DFT results

Task: estimate the r2SCAN result for a (010) slab of lead tin telluride Pb5SnTe6 in No. 12 (t_film = 20.4 Å).
Answer: mean distance to the nearest neighbour 3.135 Å, distance between the film's outermost nuclei 18.48 Å and shortest distance between two atoms 3.011 Å

Task: estimate the vdW-DF2 result for a (010) slab of zinc oxide (ZnO) in No. 61 (t_film = 9.6 Å).
Answer: electron affinity 5.10 eV
In experiments on ZnO (P63mc), the electron affinity is 4.35 eV (approximate).